Compound & Space group & System & Theory & Remark & Result \\
\hline
β-Si3N4(0001) with NH2 and NH coverages of 6.0 and 6.0 nm⁻² & - & band of the skeletal bend at Mo bonded to four N (mixed with the skeletal bend at N bonded to two C and Mo; 2 modes per cell) at the reacting site after the step N-H* + Mo(NtBu)2(NMe2)2 → N-Mo(NtBu)2(NMe2)* + HNMe2, cell covering 1.5 square nanometres & PBEsol & such values missed their lab check in r2SCAN+rVV10; the product may have lower forms; less sure, as it couples to atoms that were held & intensity-weighted band center in the harmonic approximation 324 cm-1 \\
Ge(100)-(2×1), with one OH and one H on each dimer, and every OH on the same side of the row & - & band of the C-C stretch of CH3 bonded to C (mixed with the N-C stretch of CH3 bonded to N; N-C stretch of CH2 bonded to C and N; the 2nd highest in wavenumber of 3 such; one mode per cell) at the reacting site after the step O-H* + Hf(NEtMe)4 → O-Hf(NEtMe)3* + HNEtMe, 1.3 nm² cell & PBEsol & the product may have lower forms & harmonic frequency 991 cm-1 \\
amorphous SiO2 with 4.1 OH per nm² & - & gain peak (mostly the O-C stretch of CH2 bonded to C and O) in the infrared difference spectrum (after less before, reacting groups only, field normal to the surface, 20 cm-1 line width) of the step O-H* + SiMe3(OEt) → O-SiMe2(OEt)* + CH4, 1.5 nm² cell & r²SCAN+rVV10 & such values missed their lab check in r2SCAN+rVV10; one small patch, and a learned potential made the glass; the product may have lower forms & harmonic frequency 1043 cm-1 \\
gallium arsenide (GaAs) & - & beryllium–silicon defect pair (Be_Ga–Si_Ga), charge 0, Cs symmetry, local vibrational mode: the 2nd highest of 6 & RPBE at r²SCAN's lattice & - & harmonic wavenumber for a supercell of 64 lattice sites with single-k-point sampling 507 cm-1 \\
clean Ru(0001) & - & band of the Ru-C stretch of CH bonded to two C and Ru (mixed with the skeletal bend at CH bonded to two C and Ru; one mode per cell) at the reacting site after the step C5H5* → C5H4* + H* (earlier: Cp is adsorbed alone), cell covering 1.0 square nanometres & rev-vdW-DF2 & such values missed their lab check in r2SCAN+rVV10; the product may have lower forms & harmonic frequency 377 cm-1 \\
gallium nitride (GaN) & - & iron–beryllium defect pair (Fe_Ga–Be_i), charge +1, Cs symmetry, local vibrational mode: the 2nd highest of 7 & RPBE at r²SCAN's lattice & may lie within the host's longitudinal optical band & harmonic vibrational frequency 779 cm-1 \\
clean Ir(111) & - & loss peak (mostly the C-H stretch of CH3 bonded to N; the 2nd highest in wavenumber of 3 such) in the infrared difference spectrum (after less before, reacting groups only, field normal to the surface, 20 cm-1 line width) of the step NMe2* + H* → HNMe2 (earlier: HNMe2 dissociates at a bond to H), cell covering 1.0 square nanometres & r²SCAN+rVV10 & such values missed their lab check in r2SCAN+rVV10; the product may have lower forms & harmonic frequency 2864 cm-1 \\
clean Rh(111) & - & band of the symmetric Rh-C stretch of CH bonded to two C and Rh (mixed with the skeletal bend at CH bonded to two C and Rh; 2 modes per cell) at the reacting site before the step C5H5* + H* → CpH (earlier: CpH dissociates at a bond to H), cell covering 1.0 square nanometres & r²SCAN+rVV10 & such values missed their lab check in r2SCAN+rVV10 & intensity-weighted band center in the harmonic approximation 357 cm-1; ν̃_harm with H replaced by ²H 353 cm-1 \\
amorphous InGaZnO4 surface carrying 6.9 × 10¹⁴ OH/cm² & - & band of the Si-H stretch of SiH3 bonded to O (the highest in wavenumber of 3 such; one mode per cell) at the reacting site after the step O-H* + SiH3(NiPr2) → O-SiH3* + HNiPr2, cell covering 1.2 square nanometres & PBEsol & such values missed their lab check in r2SCAN+rVV10; one small patch, and a learned potential made the glass; the product may have lower forms & harmonic frequency 2156 cm-1 \\
Si(111)–OH at 100% coverage of the Si atop sites & - & band of the symmetric Si-C stretch of CH3 bonded to Si (mixed with the symmetric Si-O stretch of O bonded to two Si; one mode per cell) at the reacting site after the step O-H* + SiMe3(NMe2) → O-SiMe3* + HNMe2, cell covering 1.2 square nanometres & r²SCAN+rVV10 & an idealized termination; the product may have lower forms & harmonic frequency 653 cm-1; ν̃_harm with H replaced by ²H 577 cm-1 \\
zinc-blende ZnS(110) with 1 ML of H2S (one per surface Zn), one-third dissociated into SH and H & - & band of the umbrella of CH3 bonded to Si (3 modes per cell) at the reacting site after the step S-H* + SiMe3(NMe2) → S-SiMe3* + HNMe2, cell covering 1.2 square nanometres & rev-vdW-DF2 & the product may have lower forms & intensity-weighted band center in the harmonic approximation 1237 cm-1 \\
amorphous HfO2 surface carrying 6.7 × 10¹⁴ OH/cm² & - & band of the bend of OH bonded to two Hf (the highest in wavenumber of 4 such; one mode per cell) at the reacting site after the step O-H* + HfCl4 → O-HfCl3* + HCl, cell covering 1.2 square nanometres & rev-vdW-DF2 & such values missed their lab check in r2SCAN+rVV10; one small patch, and a learned potential made the glass; the product may have lower forms & harmonic frequency 861 cm-1 \\
hydroxylated α-Al2O3(0001), with 15.3 bridging OH per nm² & - & band of the Mo-O stretch of OH bonded to Mo (one mode per cell) at the reacting site after the step O-MoCl4* + H2O → O-MoCl3(OH)* + HCl (earlier: MoCl5 binds at O-H and loses Cl as HCl), 1.4 nm² cell & rev-vdW-DF2 & such values missed their lab check in r2SCAN+rVV10; the product may have lower forms; less sure, as it couples to atoms that were held & harmonic frequency 615 cm-1 \\
zinc-blende AlAs & F-43m & O on As's site next to interstitial H, charge +2, Cs symmetry, local vibrational mode: the 7th highest of 7, in a phonon gap & r2SCAN & its lab check passed, but had no case like this & harmonic vibrational frequency 238 cm-1; ω_harm (¹⁶O→¹⁸O at defect O) 236 cm-1 \\
4H-SiC & - & phosphorus–fluorine defect pair (P_Si–F_i), 4H polytype, charge 0, Cs symmetry, local vibrational mode: the highest of 2 found about its light atoms, mostly of atoms other than the defect's P and F, in a phonon gap & RPBE at r²SCAN's lattice & its lab check passed, but had no case like this; further local modes may be missing & harmonic vibrational frequency 695 cm-1 \\
bare Mo(110) & - & band of the rock of CH3 bonded to C (mixed with the C-C stretch of CH3 bonded to C; the 3rd highest in wavenumber of 8 such; 2 modes per cell) at the reacting site after the step SiH3(NiPr2) → SiH3* + NiPr2*, 1.1 nm² cell & PBEsol & such values missed their lab check in r2SCAN+rVV10; the product may have lower forms & intensity-weighted band center in the harmonic approximation 908 cm-1 \\